First-principles data

formula, system, functional, remark, thermochemical threshold at 0 K [eV]
gas-phase ion-pair formation e⁻ + InMe(OSiMe3) → In(OSiMe3)⁺ + CH3⁻ + e⁻, -, CCSD(T)//ωB97X-D3(BJ), not checked against measurements, 9.02
gas-phase dissociative ionization e⁻ + CoCp(CO)(py) → CoCp(py)⁺ + CO + 2 e⁻, py: pyridine, ωB97M-V//ωB97X-D3(BJ), not checked against measurements; a ground state's spin is unsure, 6.46